Computed values

compound, symmetry, system, functional, result
Bi2InTlF8, #8, -, DFT-PBE, computed bandgap energy 3.32 eV
K2PtF6, P-3, "neutral H interstitial, 27-atom cell", DFT-r2SCAN, total spin magnetic moment of the cell 1 μ_B; largest atomic spin magnetic moment 0.688 μ_B